DFT results

1. tantalum diantimonide (TaSb$_{2}$) (C2/m): r²SCAN + SOC (remark: The undoped crystal's own electrons and holes change the coefficient by 10 μV/K or more up to 10²⁰ per cm³ at 300 K, up to 10²¹ at 600 K and up to 10²¹ at 900 K, and the second set's often at heavier doping and lower temperature too. Those values, of which some even have their sign reversed, hang on the overlap, and on giving electrons and holes the same relaxation time. HSE06 gives these bands no gap) undoped Seebeck coefficient (300 K) -12 μV/K, undoped Seebeck coefficient (600 K) -23 μV/K, undoped Seebeck coefficient (900 K) -26 μV/K
2. aluminium arsenate (AlAsO$_{4}$) (Cmmm): r2SCAN vibrational free energy (50 K) 91 meV/atom, vibrational free energy (100 K) 91 meV/atom, vibrational free energy (200 K) 87 meV/atom, vibrational free energy (298 K) 78 meV/atom, vibrational free energy (600 K) 19 meV/atom, vibrational free energy (1000 K) -111 meV/atom
3. LaGaOS$_{2}$ (Pca2$_{1}$), absolute temperature 600 K: r2SCAN median speed (heat carriers along the best direction) 1.9 km/s, median lifetime (heat carriers along the best direction) 5.9 ps
4. Sr$_{2}$ScGaS$_{5}$ (Cmc2$_{1}$): r2SCAN strongest Raman line 315 cm-1, strongest Raman line percent of area 14, strongest Raman line efficiency 250 ×10⁻⁹ per cm per sr, total Raman efficiency 1700 ×10⁻⁹ per cm per sr, mean electronic permittivity 5.37
5. Pb2AuI7 (P-1), electrons: HSE06 + SOC highest power factor over relaxation time (300 K) 26 ×10¹⁰ W/(m K² s), highest power factor over relaxation time (600 K) 38 ×10¹⁰ W/(m K² s), highest power factor over relaxation time (900 K) 38 ×10¹⁰ W/(m K² s)
6. rock-salt lanthanum monophosphide, free carriers (electrons): HSE06 + SOC Seebeck coefficient at 600 K (doping 1e+18 per cm³) -92 μV/K, Seebeck coefficient at 600 K (doping 1e+19 per cm³) -140 μV/K, Seebeck coefficient at 600 K (doping 1e+20 per cm³) -120 μV/K
7. SrLu2O4 (Fd-3m), at 300 K: r2SCAN frequency below which heat is carried (50%) 46 cm-1, frequency below which heat is carried (90%) 116 cm-1
8. Bi$_{2}$TiO$_{5}$ (Cmc2$_{1}$), free carriers (electrons): HSE06 + SOC Seebeck coefficient at 900 K (doping 1e+18 per cm³) -598 μV/K, Seebeck coefficient at 900 K (doping 1e+19 per cm³) -400 μV/K, Seebeck coefficient at 900 K (doping 1e+20 per cm³) -211 μV/K, Seebeck coefficient at 900 K (doping 1e+21 per cm³) -66 μV/K